First-principles data

Calculations on Mo₄Se₇Te (Cm, #8) with r²SCAN+D3(BJ) yield a calculated minimum direct energy gap of 1.250 eV.

Calculations on GaAlB₂N₄ (Cm, #8) (+1.2% biaxial strain in the (001) plane) with GGA-PBEsol yield a distance from nitrogen to the furthest atom in its first coordination sphere of 1.851 Å and a relative change in the (001) interplanar spacing of -0.633 %.

With GGA-PBEsol, we obtain for InPO₄ (Pnma, #62) (+2.4% uniaxial strain along [010], other dimensions held) an elastic strain energy of 3.020 meV atom⁻¹ and a longitudinal stress in uniaxial tension (+) or compression (−) of 3.687 GPa.

With PW91, we obtain for LaYO₃ (C2/m, #12) (remark: doubtful) an electron effective mass of 1.44 m0.

With GGA-PBEsol, we obtain for FeCo₂Pt (Pmm2, #25) a ρ of 12.83 g/cm3, a mean NN distance of 2.506 Å, a cell length a of 2.627 Å, a b of 4.139 Å, a unit-cell parameter c of 4.390 Å and an average Pt-site bond length (12 nearest neighbors) of 2.576 Å.

Calculations on KLiTaNbO₆ (R3, #146) with SevenNet-0 (machine-learned potential) yield a lowest q = 0 optical phonon frequency ν_opt (minus sign if imaginary) of 38.08 cm⁻¹.

Calculations on Ba2GaSbO6 (P4/mmm) with DFT-LDA yield a C44 of 113.8 GPa, a Hill-averaged Poisson ratio of 0.219, a longitudinal wave velocity of the polycrystalline aggregate of 6.490 km/s, an aggregate shear-wave velocity VS of 3.893 km/s and a θD^el of 545.4 K.

Calculations on a nanosheet of Bi₄Se₃Te₃ with WC (remark: doubtful) yield an IP of 5.45 eV.